{"formula": "CsAgBr2", "sg": "P4/nmm", "case": "(001) surface, 10.1 Å film", "xc": "r²SCAN", "surface energy [J/m2]": 0.1}
{"formula": "CsBC4N4", "sg": "No. 15", "case": "neutral V_C center, supercell of 40 atoms", "xc": "GGA-PBEsol", "net spin moment of the cell [μB]": 2, "largest spin moment on one atom [μB]": 1.136}
{"formula": "Cd4TeS2Se", "sg": "Cm", "xc": "Stillinger-Weber (force field)", "bulk modulus [GPa]": 54}
{"formula": "NbAu2", "sg": "No. 63", "case": "Li_Au center, 1 in every 24 substituted", "xc": "r²SCAN", "lattice constant a [Å]": 8.572, "lattice constant b [Å]": 5.034, "lattice constant c [Å]": 4.803, "mean distance from the doped site to its 12 nearest neighbours [Å]": 2.873, "change in volume per atom [%]": -0.457}
{"formula": "Ta3NbV(010) slab", "sg": "No. 12", "case": "6.8 Å thin film", "xc": "SevenNet-0 (machine-learned potential)", "surface energy [J/m2]": 2.4}
{"formula": "PtSSe", "sg": "No. 6", "case": "free-standing 2D crystal, 2-layer slab", "xc": "TM", "calculated band gap [eV]": 0.8}
{"formula": "SrPdSb(11-20) slab", "sg": "No. 187", "case": "11.3 Å thin film", "xc": "optB86b-vdW", "remark": "doubtful: it includes the strain energy of another functional's geometry", "surface energy [J/m2]": 1.0}
{"formula": "A15 Mo3Ge", "case": "neutral V_Ge center, supercell of 32 atoms", "xc": "GGA-PBEsol", "density of states within about 0.4 eV of the Fermi level [states/eV per atom]": 0.502}